A complex of a Ge-on-Al substitution and a H interstitial defect in wurtzite aluminum nitride (in its lowest form at each charge) was studied in DD-r2SCAN (remark: the pair may not be bound; not checked against measurements), where its defect relaxation volume in charge state -2 at E_F = E_VBM equals 13.6 Å3, its relaxation volume at charge -2, Fermi level at the bottom of the conduction band equals -0.4 Å3, its biaxial strain coefficient of the formation energy ((001) plane, tensile strain positive) in charge state -2, Fermi energy at the valence-band maximum equals -343 meV/%, its dE_f/dε for uniaxial stress ∥ [100] (ε > 0 in tension, q = -2, E_F = E_VBM, min. over orientations) equals -128 meV/% and its max. dE_f/dε over orientations (uniaxial stress ∥ [100], tensile ε > 0, q = -2, E_F = E_VBM) equals -110 meV/%. Within PBEsol on HSE06 geometries, the model's 2 O atoms bonded to three In and one Hf in the amorphous In3GaZn2O8 in a stack of amorphous HfO2 on amorphous In3GaZn2O8 (remark: atoms' shifts narrowly missed their lab check; one small model of the interface) is found to have an average O 1s binding-energy shift in the initial-state approximation, referenced to the mean of the oxygen atoms inside the amorphous In3GaZn2O8 of 0.19 eV, a lowest initial-state O 1s BE shift with respect to the average line position inside the a-In3GaZn2O8 of 0.12 eV and a highest initial-state O 1s binding energy shift with respect to the average inside the a-In3GaZn2O8 of 0.26 eV. Within ωB97M-V/C-PCM//B3LYP-D4 with no outer waters, the aqueous complex-formation reaction La(HO2)2(H2O)5⁺ + HO2⁻ = La(HO2)3(H2O)3⁰ + 2 H2O (ligand, in any protonation state: peroxide) (remark: the same calculation in ωB97M-V/SMD missed its lab check) is found to have a log10 of the association constant at 25 °C of 15.0. Within rev-vdW-DF2//r2SCAN+rVV10, the removal of one surface atom as HfCl4(g) on HCl/hydroxylated m-HfO2(001), θ(HCl) = 5.7 nm⁻², bridging OH before adsorption 7.6 nm⁻² (1.05 nm² cell) (remark: not checked against measurements; a rebuilt layer, which a real surface needn't reach; an upper bound) is found to have a ΔE_removal at the most favorable site found, with any ligands drawn from the surface of 3.06 eV. Within r2SCAN+rVV10, the α-PbO2 phase of TiO2 with 2 aluminum in place of titanium and 1 oxygen vacancy per 8 formula units (one quasi-random cell, stress-free, space group P1) (remark: not checked against measurements; the α-PbO2-type cell's phonons weren't tested) is found to have a shortest cell length of 4.507 Å, an intermediate unit-cell length of 4.872 Å, a largest lattice constant of 5.448 Å, a cell volume divided by the number of formula units of 29.87 Å3 and a max. displacement from ideal site of 0.42 Å. the gas-phase ion-pair formation e⁻ + GeH3(OiPr) → GeH3⁻ + OiPr⁺ (rearranged) + e⁻ was studied in r2SCAN-D4//ωB97X-D3(BJ) (remark: not checked against measurements), where its 0 K thermochemical threshold energy equals 7.60 eV. the elementary step CH3NCHCH* → CH3NCHC* + H* at the Co/Si-terminated (100) surface of CoSi was studied in optB88-vdW//rev-vdW-DF2 (remark: not checked against measurements), where its energy change of the surface reaction, each species adsorbed on its own equals -0.01 eV. Within DFT-HSE06, wurtzite AlN doped with 33.3% Dy on the cation sites (stress-free, one quasi-random Al32Dy16N48 cell, single domain) (remark: not checked against measurements) is found to have an elastic tensor component C11 of 256 GPa, an elastic tensor component C12 of 129 GPa, an elastic tensor component C13 of 120 GPa, an elastic tensor component C33 of 231 GPa and an elastic tensor component C44 of 76 GPa. Within RPBE on r2SCAN geometries, gold interstitial in amorphous Ni50Zr50 (relaxed from the largest voids, mean over sites) (remark: not checked against measurements; a learned potential made the glass) is found to have an incorporation energy with respect to bulk Au of -0.52 eV. Within optB88-vdW//r2SCAN+rVV10, tetrakis(dimethylamido)hafnium adsorbed on a full inhibitor layer of butanethiol (bound by BuSH + OH* → C4H9S* + H2O; 3.0 per nm²) on hydroxylated m-ZrO2(-111) surface (4.5 bridging OH/nm²) (1.33 nm² cell) (remark: not checked against measurements) is found to have a non-dissociative adsorption energy (negative if bound) of -1.28 eV. A complex of a substitutional In atom and a lattice vacancy in face-centered cubic iridium (in the lowest form on its migration path) was studied in RPBE (remark: the same calculation in PBEsol missed its lab check), where its algebraically smallest eigenvalue of P_ij, the elastic dipole tensor (positive if the crystal expands) equals -3.4 eV, its P_2, elastic dipole tensor eigenvalue with P_1 ≤ P_2 ≤ P_3 (positive for expansion) equals 0.6 eV and its largest principal value of the elastic dipole tensor (positive for lattice expansion) equals 2.4 eV. the gas-phase dissociative electron attachment e⁻ + BH2(NHtBu) → BH(NHtBu)⁻ + H was studied in B2GP-PLYP-D3(BJ)//ωB97X-D3(BJ) (remark: not checked against measurements), where its 0 K thermochemical threshold energy equals 4.60 eV. Within harmonic transition-state theory on r2SCAN+rVV10//rev-vdW-DF2, the reaction AlH(CH3)Cl* → AlHCl* + CH3* on Al-terminated Al3Ta(110) (remark: the same calculation in rev-vdW-DF2 missed its lab check on barriers) is found to have a lg(k_fwd/s⁻¹) at 200 °C of 3.8, a lg(k_fwd/s⁻¹) at 300 °C of 5.3, a lg(k_fwd/s⁻¹) at 400 °C of 6.4, a log10(k_rev/s⁻¹) at 300 °C, per site at unit coverages of 11.4 and a log10 of the reactive sticking coefficient at 300 °C of 0.0. Slip by 1/6[11-2] on (111) in AlAs (F-43m) (in the glide set, beside an intrinsic fault, as in twinning) was studied in DFT-r2SCAN, where its length of the slip vector, b equals 2.318 Å. An In atom (bonded to 5 O at 2.05 to 2.27 Å) in amorphous multicomponent oxide with In, Ga and Zn cations in a mole ratio of 2:1:1 (defect-free, quenched sample 1) was studied in DFT-r2SCAN (remark: such values missed their lab check, which had only other elements; a learned potential made the glass), where its ¹¹⁵In NQCC (C_Q) equals -274 MHz and its asymmetry parameter η of the electric field gradient tensor equals 0.75. Within rev-vdW-DF2, MoCl4 adsorbed on Mo(110) precovered with 7.1 CH3 per nm² (1.12 nm² cell) is found to have a shortest bond from adsorbate Mo to surface Mo of 2.55 Å, a shortest interfacial Cl–Mo bond, adsorbate Cl to surface Mo of 2.54 Å and a longest intra-adsorbate Mo-Cl bond length of 2.60 Å.